When W2IrNiCu2Al2 in P-4m2 (on the lattice of Ti2IrNiCu2Al2) is calculated with DFT (PBEsol), the electronic density of states near the Fermi level (within about 0.2 eV) is 0.830 states/eV per atom.
When NiAs-type ScTe (-2% uniaxial strain along [1-100]) is calculated with HISS, the electronic density of states near the Fermi level (within about 0.2 eV) is 0.465 states/eV per atom, the mean magnitude of the group velocity on the Fermi surface is 5.107 10⁵ m/s and the uniaxial stress (tension positive) is -1.493 GPa.
We ran DFT (LDA) on Ti2S2SeTe in P3m1 and found that its electronic density of states near the Fermi level (within about 0.2 eV) is 0.394 states/eV per atom.
We ran r2SCAN+SOC on TaPt2 in Immm and found that its electronic density of states near the Fermi level (within about 0.2 eV) is 0.509 states/eV per atom and its mean magnitude of the group velocity on the Fermi surface is 6.018 10⁵ m/s.
We ran DFT (r2SCAN) on D022 NbNi3 (+2% uniaxial strain along [001]) and found that its electronic density of states near the Fermi level (within about 0.2 eV) is 0.402 states/eV per atom, its mean magnitude of the group velocity on the Fermi surface is 4.184 10⁵ m/s, its strain energy E_s is 3.289 meV per atom and its uniaxial stress (tension positive) is 4.399 GPa.
When Nb3B4 in Immm is calculated with mBEEF, the electronic density of states near the Fermi level (within about 0.2 eV) is 0.292 states/eV per atom.
We ran hybrid DFT (HSE06) on LuPd2Si2 in I4/mmm and found that its electronic density of states near the Fermi level (within about 0.2 eV) is 0.383 states/eV per atom.
When Ba2Rh2Zn in R-3m (-0.8% biaxial strain in the (0001) plane) is calculated with DFT (r2SCAN), the electronic density of states near the Fermi level (within about 0.2 eV) is 0.623 states/eV per atom and the average in-plane stress (σ_xx + σ_yy)/2 (tensile > 0) is -1.115 GPa.